Calculated properties

When Ruddlesden-Popper dicalcium manganate (I4$_{1}$/acd, #142) is calculated with r2SCAN, the total magnetic moment per atom is 0.00 μB/atom. We ran r2SCAN+rVV10 on Ca3AlAs3 (Pnma) and found that its total magnetic moment per atom is 0.00 μB/atom. We ran r2SCAN on PdTiF$_{6}$ (R-3, #148) and found that its total magnetic moment per atom is 0.00 μB/atom. When RbHfF$_{5}$ (P2$_{1}$/c, #14) is calculated with r2SCAN+rVV10, the total magnetic moment per atom is 0.00 μB/atom. When MgCuSn (F-43m, #216) is calculated with r2SCAN, the total magnetic moment per atom is 0.00 μB/atom. We ran HSE06 on KCaBi (P4/nmm, #129) and found that its total magnetic moment per atom is 0.00 μB/atom. We ran HSE06 on Tb3In5S12 (P21/m) (remark: 4f moments left out) and found that its total magnetic moment per atom is 0.00 μB/atom. We ran r2SCAN on FeCoSi (C2/m, #12) (remark: the magnetic order is undecided) and found that its total magnetic moment per atom is 0.00 μB/atom. When CaY2S3 (P-3m1) is calculated with r2SCAN, the total magnetic moment per atom is 0.00 μB/atom. We ran r2SCAN+rVV10 on Cd3In2S6 (Cm) and found that its total magnetic moment per atom is 0.00 μB/atom. We ran B3LYP on Ba2ZnN2 (I4/mmm) and found that its total magnetic moment per atom is 0.00 μB/atom. When PbIn$_{3}$O$_{6}$ (R-3, #148) is calculated with r2SCAN, the total magnetic moment per atom is 0.00 μB/atom. We ran r2SCAN on Ti$_{2}$Nb$_{3}$B$_{6}$ (Cmmm, #65) and found that its total magnetic moment per atom is 0.00 μB/atom. When MgHg$_{2}$Cd$_{2}$Te$_{5}$ (R3m, #160) is calculated with r2SCAN+rVV10, the total magnetic moment per atom is 0.00 μB/atom. We ran r2SCANh on O'3-sodium nickel oxide (C2/m, #12) and found that its total magnetic moment per atom is 0.00 μB/atom. We ran r2SCAN on Na5ReO6 (C2/m) and found that its total magnetic moment per atom is 0.00 μB/atom.